First-principles data

the aqueous cleavage of the Mo-O bond of MoO2(OH)-OMoO2OH (a cluster model of MoO3) by HF2⁻ with NH4⁺, 3 further explicit waters, etchant at 1 mol/L, its parts already together, a path on which the metal first binds the new group / ωB97M-V/C-PCM//B3LYP-D4 (remark: this method missed its lab check; includes the metal's uptake of water; the metal may hold too few waters; forms with a further bridge, which can be much lower, were left out) / Gibbs free energy of association of the separated reactants into the reactant complex at 25 °C 1.3 kJ/mol / free energy of TS1 (Mo–F formation with H transfer) relative to the isolated reactants at 25 °C -2.9 kJ/mol / ΔG(INT) relative to isolated reactants (bond unbroken, new metal-bound group other than H₂O, T = 25 °C) -15.4 kJ/mol / relative free energy of the product complex (PC) at 25 °C, with the sum of the isolated reactants set to zero 2.2 kJ/mol
breaking of the Ge-Sn bond in a cluster model of GeSn, GeH2(OH)-SnH3, on reaction with HF2⁻ in the aqueous phase, 3 more waters included explicitly, 1 mol dm⁻³ etchant, proceeds directly with no adduct / ωB97M-V/SMD//B3LYP-D4 (remark: this method missed its lab check) / Gibbs free energy of association of the separated reactants into the reactant complex at 25 °C 24.9 kJ/mol / Gibbs energy of the first intermediate relative to the separated reactants (with the bond broken and a new group on the center, 25 °C) 89.6 kJ/mol / ΔG‡ of TS2 (Ge–F bond making with H transfer, 25 °C) measured from the separated reactants 91.2 kJ/mol / second-intermediate free energy referenced to the free reactants (bond broken, entering group bonded to the centre, 25 °C) 90.6 kJ/mol / free energy of the third activated complex (H transfer) relative to the sum of the individual reactant free energies at 25 °C 105.5 kJ/mol / relative free energy of the product complex (PC) at 25 °C, with the sum of the isolated reactants set to zero 9.9 kJ/mol